InAl2NP2 [P3m1, #156]
functional: EV93
mean electron effective mass: 0.14 electron masses

Na2SrCaSb2 [P-4m2, #115], 3 + 3 superlattice
functional: vdW-DF
remark: doubtful: it includes the strain energy of another functional's geometry
formation energy: -0.9 eV per atom

W2RuAg [P4/mmm, #123]
functional: rVV10
remark: doubtful: it includes the strain energy of another functional's geometry
formation energy: 0.5 eV per atom

TiNbCu4Al2 [P4/mmm, #123], 2 + 2 superlattice
functional: DFT-r2SCAN
calculated band gap: 0.0 eV

Mg2TiGeO6 [C2/m], 1 + 1 superlattice
functional: DFT-HSE06
volume: 9 Å³ per atom

Pt2Cu3Ag3 [R-3m, #166], 1 + 1 superlattice
functional: AM05
remark: doubtful: it includes the strain energy of another functional's geometry
formation energy: 0.0 eV per atom

BaCaZrPbO6 [Cm, #8], 1 + 1 superlattice
functional: DFT-PBEsol
remark: doubtful: two programs disagree under PBEsol
hole mass (harmonic mean over directions): 1.115 m_e

MgZnS2 [P3m1, #156], 3 + 3 superlattice
functional: DFT-HSE06
bulk modulus: 66 GPa

Sr2Zn2In4SnPb [P4mm, #99], 1 + 1 superlattice
functional: SCAN
remark: doubtful: it includes the strain energy of another functional's geometry
formation energy: -0.4 eV per atom

CsBaSb [P63/mmc]
functional: DFT-PBEsol
remark: doubtful
static dielectric constant: 23

Ti3Mn3O [P-31m], 2 + 2 superlattice
functional: MACE-MPA-0 (machine-learned potential)
shear modulus (Hill average): 30.46 GPa
Young's modulus (Hill average): 82.50 GPa
elastic constant C11: 130.9 GPa
elastic constant C12: 78.46 GPa
elastic constant C13: 65.29 GPa
elastic constant C33: 171.6 GPa

CsRbKCu3AsP [R3m], 1 + 1 superlattice
functional: DFT (LDA)
remark: doubtful
mean electron effective mass: 0.31 electron masses